DFT results

We ran DFT-PBEsol on polar o-phase HfO₂ (Pca2_1) doped with Sr on 3.12% of cation sites, with 1.56% of the O sites vacant for charge compensation and a further 1.56% vacant uncompensated (fully relaxed at zero stress, one Hf₃₁SrO₆₂ special quasirandom structure, uniform switching path that exchanges the polar and spacer layers) (remark: not checked against measurements) and found that its energy of the reversed state relative to the start, with the dopants left in place is 24.4 meV per formula unit and its spontaneous polarization (half the charge switched along c) is 51.1 μC/cm².
When polar orthorhombic (Pca21) Hf0.5Zr0.5O2 with N on 1.56% of the anion sites and F on 1.56% of the anion sites (stress-free, one quasi-random Hf16Zr16O62NF cell, uniform polarization reversal with the polar and spacer layers swapping roles) is calculated with r2SCAN+rVV10 (remark: not checked against measurements), the energy of the reversed state relative to the start, with the dopants left in place is 25.1 meV per formula unit and the spontaneous polarization (half the charge switched along c) is 52.7 μC/cm².